formula; space group; system; theory; remark; result
wurtzite GaN; P63mc; Ca on Ga's site next to Cd on Ga's site, charge +1, spin 3/2, about C1 symmetry, nucleus: Cd with 4 N at 2.12 to 2.17 Å, part of the defect, 4.01 Å from the atom with the most spin; hybrid DFT (HSE06); "a state with opposed spins is lower; the ground state is unsure"; "net spin on the atom (in its Voronoi cell) 0.061 electrons; net s spin on the atom (in its PAW sphere) -0.030 electrons; net p spin on the atom (in its PAW sphere) 0.036 electrons; net d spin on the atom (in its PAW sphere) 0.069 electrons; net f spin on the atom (in its PAW sphere) 0.006 electrons"
gaseous SiH2F2; -; -; ωB97X-D3(BJ); -; dipole moment 1.51 D
clean (001)-oriented monoclinic HfO₂ surface; -; "Cl atom (bonded to Si, and to 2 Hf of the surface; one of 2 alike) of intact adsorbed SiCl4, coverage 0.95 per nm²"; HSE06 ΔSCF on r²SCAN+rVV10 geometries; "its lab check passed, but had no case like this; the surface is metastable, as it has a lower form; at best metastable, as a reacted form is lower"; core-level Cl 2p3/2 binding energy (from the vacuum level of the adsorbate-free surface, calibrated to one measured line) 204.67 eV
amorphous In-Ga oxide (In:Ga = 2:1); -; "O atom (bonded to 2 In and 2 Ga; 2.99 Å from the defect) at interstitial H (charge -1; as H on metal; nearest metals Ga at 1.8 Å, In at 1.9 Å, Ga at 2.5 Å, Ga at 2.9 Å and Ga at 3.1 Å)"; LAK on r²SCAN geometries; "such values missed their lab check; a learned potential made the glass; usually not the lowest form at this charge; the sign means little, as η is near 1"; quadrupole coupling C_Q of ¹⁷O -1.27 MHz
the reaction Mo(acac)3* → Mo(CH3C(O)CC(CH3)O)(acac)2* + H* on Mo(110) precovered with 11.4 Si per nm²; -; 1.75 nm² cell, acac: acetylacetonate; harmonic transition-state theory on r²SCAN+rVV10//rev-vdW-DF2; "the same calculation in rev-vdW-DF2 missed its lab check on clean surfaces' barriers; may be too fast, as any rise to the separated fragments isn't counted"; "log10 of the forward rate constant in s⁻¹ (200 °C) 5.4; log10 of the forward rate constant in s⁻¹ (300 °C) 6.8; log10 of the forward rate constant in s⁻¹ (400 °C) 7.8; log10 of the reaction probability per collision from the gas (300 °C) 0.0"
gaseous n-C3F7OCH3; -; name: heptafluoropropyl methyl ether; G0W0@ωB97X-D3(BJ)//ωB97X-D3(BJ); not checked against measurements; "binding energy of occupied level 12 (counted from the highest, with levels of like energy grouped) 20.3 eV; binding energy of occupied level 13 (counted from the highest, with levels of like energy grouped) 21.1 eV; binding energy of occupied level 14 (counted from the highest, with levels of like energy grouped) 21.3 eV; binding energy of occupied level 15 (counted from the highest, with levels of like energy grouped) 22.5 eV; binding energy of occupied level 16 (counted from the highest, with levels of like energy grouped) 23.5 eV; binding energy of occupied level 17 (counted from the highest, with levels of like energy grouped) 25.0 eV"
the aqueous oxidation of the Si-Si bond of Si(SiH3)(OH)2-SiH3 (a cluster model of silicon) by HOCl; -; 3 further explicit waters, etchant at 1 mol/L, one-step oxidation; LC-ωPBE-D3(BJ)/SMD//B3LYP-D4; this method missed its lab check; "Gibbs energy of the reactant complex relative to the separated reactants (25 °C) 21.7 kJ/mol; Gibbs energy of the transition state relative to the separated reactants (2 Si-O bonds form, Si-Si breaks, O-Cl breaks and 2 H transfers, 25 °C) 76.4 kJ/mol; Gibbs energy of the product complex relative to the separated reactants (25 °C) -455.7 kJ/mol"
the aqueous cleavage of the Si-O bond of Si(OSiH3)(OH)2-OSiH3 (a cluster model of SiO2) by OH⁻; -; 1 further explicit water, etchant at 1 mol/L, associative path; ωB97M-V/SMD//B3LYP-D4; "this method missed its lab check; with so few waters the barrier may be far off"; "gas-phase electronic part of the Gibbs energy barrier at 25 °C 19.8 kJ/mol; continuum solvation part of the Gibbs energy barrier at 25 °C 27.1 kJ/mol; zero-point part of the Gibbs energy barrier at 25 °C -1.5 kJ/mol; thermal enthalpy part of the Gibbs energy barrier at 25 °C -3.7 kJ/mol; entropic (-TΔS) part of the Gibbs energy barrier at 25 °C 9.9 kJ/mol"
In-Ga-Zn oxide (amorphous, 2:3:1 metal atomic ratio); -; "O atom (bonded to 2 In and 1 Ga; 2.49 Å from the defect) at an O vacancy (charge +2; the missing O was bonded to 1 In, 2 Ga and 1 Zn; nearest metals Zn at 2.2 Å, Ga at 2.3 Å, Ga at 2.3 Å, In at 2.5 Å and Ga at 3.3 Å)"; DFT (r2SCAN); "not checked against measurements; a learned potential made the glass; includes a lasting rearrangement of the glass; without the cell's charged background, about 0.2 eV higher per unit of positive charge; with the core hole its sign may differ"; "initial-state O 1s binding-energy shift (relative to its element's mean in the defect-free film) 0.09 eV; initial-state O 1s binding-energy shift (relative to the same atom without the defect) 0.13 eV"
α-quartz (SiO₂) (0001) with 9.7 geminal silanols per nm² and 5.6 per nm² of added HCl; -; one impact of a neutral 25 eV Ar atom, incident along the normal, on a line that passes 1.41 Å from Cl 2.6 Å above the top and 1.92 Å from H 2.7 Å above the top, slab at 0 K, at the moment of the greatest force on the projectile; r²SCAN molecular dynamics; one trajectory, not a mean; "force on the projectile 17.3 eV/Å; distance from the projectile to the nearest Cl atom 1.96 Å; depth of the projectile (below the host's highest atom, negative above it) -3.62 Å"
amorphous In-Zn mixed oxide with a molar In-to-Zn ratio of 1:5; -; "O atom (bonded to 2 In and 2 Zn; 3.80 Å from the defect) at an O vacancy holding one H (charge +1; as H on metal; the missing O was bonded to 4 Zn; nearest metals Zn at 1.9 Å, Zn at 2.0 Å, Zn at 2.1 Å, Zn at 3.1 Å and Zn at 3.1 Å)"; DFT (r2SCAN); "not checked against measurements; a learned potential made the glass; without the cell's charged background, about 0.2 eV higher per unit of positive charge; with the core hole its sign may differ"; "initial-state O 1s binding-energy shift (relative to its element's mean in the defect-free film) -0.15 eV; initial-state O 1s binding-energy shift (relative to the same atom without the defect) -0.47 eV"
gas-phase reaction SiH₂(CH₃)₂ + H₂ → SiH₃CH₃ + CH₄; -; -; PW6B95-D3(BJ)//ωB97X-D3(BJ); the same calculation in ωB97M-V missed its lab check on activation energies; activation enthalpy at 298 K (from separated reactants, singlet path) 293.8 kJ/mol
S vacancy filled by OH₂ in a freestanding 2H-MoS₂ monolayer; -; -; rev-vdW-DF2; "the same atoms are lower as another defect; a lower bound, as the guest's own compounds aren't counted; not checked against measurements"; "formation energy when neutral (Mo-rich, with O from O2 gas and H from H2 gas) -0.89 eV; formation energy when neutral (S-rich, with O from O2 gas and H from H2 gas) 0.45 eV"
hexagonal La₂O₃; -; Si_La-Y_La complex, charge 0, spin 1/2, about Cs symmetry, nucleus: La with 7 O at 2.35 to 2.75 Å, 6.64 Å from the atom with the most spin, mean of 2 alike; PBEsol on HSE06 geometries; "this charge is never the stable one; the isotropic part lacks core polarization"; "isotropic ¹³⁹La hyperfine coupling a 14.8 MHz; axial ¹³⁹La hyperfine coupling b (A∥ = a + 2b) -0.23 MHz"
the first transition state in the aqueous oxidation of the Si-Sb bond of SiH2(OH)-SbH2 (a cluster model of antimony-doped silicon) by H2O2 with HCl; -; "3 further explicit waters, etchant at 1 mol/L, its parts already together, multistep oxidation; at this point: Si-O forms and H transfer"; B3LYP-D4/C-PCM; -; "Si-Sb distance (bond to the leaving group) 2.622 Å; magnitude of the imaginary frequency 437 cm-1; Si-O distance (forming bond) 1.923 Å; angle between the forming bond and the bond to the leaving group 86 degrees"
CH3CNH adsorbed on Pt(111); -; -; rev-vdW-DF2; -; "shortest bond from adsorbate C to surface Pt 1.98 Å; shortest bond from adsorbate N to surface Pt 2.04 Å; C-H bond length within the adsorbate 1.10 Å; C-C bond length within the adsorbate 1.49 Å; C-N bond length within the adsorbate 1.29 Å; N-H bond length within the adsorbate 1.03 Å"